First-principles data

| Compound | System | Theory | Remark | Result |
|---|---|---|---|---|
| Mo occupying W sites at the (211) twin boundary of C11b WSi2 | area per solute atom of 0.85 nm² | PBEsol | not checked against measurements | segregation energy from a substitutional site in bulk WSi2 (negative if bound) (most stable site) -0.03 eV |
| TS2 of the aqueous SiH(GeH3)2-OH + H2O reaction assisted by H3PO4 (Si–O cleavage, cluster model of SiGe) | 3 further explicit waters, etchant at 1 mol/L, associative path; at this point: Si-O breaks and H transfer | ωB97M-V/SMD//B3LYP-D4 | - | Si-O Wiberg bond order (bond to the leaving group) 0.23; intrinsic atomic orbital charge on the central Si 0.67 e; intrinsic atomic orbital charge on the leaving O -0.74 e |